First-principles data

Formula  System  Method  Remark  Gibbs energy of reaction at 25 °C [kJ/mol]
aqueous-phase reaction between HF and Si(GeH3)3(OSiH3) forming SiF(GeH3)2(OSiH3) and GeH4  1 M undissociated species in pure water, implicit solvent only  ωB97M-V/C-PCM//B3LYP-D4  checked against only a few measurements  -119.3